Simulation summary

With PET-OMAD-S (machine-learned potential), we obtain for In2AlSb3 in I-4m2, No. 119 a ΔHf of -0.08 eV atom⁻¹.